{"compound": "strontium zinc oxysulfide", "space_group": "Pbca, no. 61", "method": "r2SCAN shifted to the HSE06 gap", "n (E ∥ a, λ = 589 nm)": 2.04, "nb(589 nm)": 2.19, "RI at 589 nm (along c)": 2.06}
{"compound": "C20H20N2O8Zn", "space_group": "P-1", "method": "r2SCAN+rVV10 shifted to the HSE06 gap", "refractive index n at 31° from [010] (λ = 589 nm)": 1.66, "589 nm refractive index along an indicatrix axis inclined at 11° to a": 1.87, "589 nm refractive index for polarization 43° off the c-axis": 1.98}